[DFT-r2SCAN] tetragonal Y₂MgSiN₄ (I-42m): average electron effective mass = 0.31 m_e
[DFT-PBEsol] KRb5Ag2Br4 (C2/m), -2.25% uniaxial strain along [100]: average electron effective mass = 0.66 m_e
[LAK] tetragonal In₂Ca₃O₆ (I4/mmm): average electron effective mass = 0.33 m_e
[r²SCAN+D3(BJ)] triclinic C₁₀H₆O₂ (P-1): average electron effective mass = 2.19 m_e
[DFT-r2SCAN] tetragonal SnZrPb₂O₆ (P4/mmm): average electron effective mass = 0.30 m_e
[optPBE-vdW] triclinic HgCu₂SiS₂TeSe (P1), -4.5% equibiaxial strain in (001), other strain components zero: average electron effective mass = 0.13 m_e
[TASK] hexagonal zinc telluride (ZnTe) (P6₄22), -2% isotropic strain within the (10-10) plane: average electron effective mass = 0.11 m_e; vs lab value: unstrained ZnTe (F-43m): electron mass 0.124 m_e (conduction band edge)
[DFT-PBEsol] Ti2RuNiBi2 (I-42d): average electron effective mass = 0.92 m_e
[DFT (LDA)] MgZnW2O8 (P2): average electron effective mass = 1.61 m_e
[GLLB-SC] wurtz-stannite GaCd₂AgS₄, -4.5% equibiaxial strain in (001), other strain components zero: average electron effective mass = 0.18 m_e
[DFT-PBEsol] orthorhombic lanthanum tantalate (LaTaO₄) (Cmc2₁), uniaxially strained by +3% along [100]: average electron effective mass = 1.00 m_e
[DFT-PBEsol] monoclinic OsLu₂LiO₆ (P2₁/c), fixed LiLa₂OsO₆ cell (remark: doubtful: the gap is so narrow that the bands may be inverted): average electron effective mass = 1.99 m_e
[vdW-DF-C09] tetragonal Mo₂CaSrO₈ (I-4): average electron effective mass = 2.46 m_e
[DFT-PBEsol] NaBiTi2O6 (C2/c) (remark: doubtful): average electron effective mass = 3.56 m_e
[DFT-r2SCAN] In2AlN3 (P3m1): average electron effective mass = 0.12 m_e
[DFT-r2SCAN] rhombohedral Cd₂Pb₃Se₂Te₃ (R3m): average electron effective mass = 0.17 m_e
[MS1] IrN2 (P21/c), +1% uniaxial strain along [010], other dimensions held: average electron effective mass = 1.47 m_e
[DFT-PBEsol] tetragonal ZnLi₂GeSe₄ (I-42m), fixed Li₂ZnGeS₄ cell (remark: doubtful): average electron effective mass = 0.25 m_e
[mBJ] cubic NbHfSrNaO₆ (F-43m): average electron effective mass = 0.68 m_e
[r²SCAN+D3(BJ)] trigonal InHgTeI (P3m1): average electron effective mass = 0.14 m_e
[DFT (LDA)] monoclinic K₄RbCsI₆ (C2/m): average electron effective mass = 0.30 m_e
[DFT-HSE06] In5AlP6 (Pm), +2.25% biaxial strain in the (010) plane, other dimensions held: average electron effective mass = 0.09 m_e
[GLLB-SC] cubic perovskite potassium tantalate, +2% isotropic strain within the (110) plane: average electron effective mass = 0.53 m_e; vs lab value: unstrained KTaO3 (perovskite, Pm-3m): electron mass 0.8 m_e (density-of-states, Seebeck coefficient)
[mBEEF] tetragonal AlKSiO₄ (I-4), -1.5% equibiaxial strain in (001), other strain components zero: average electron effective mass = 0.53 m_e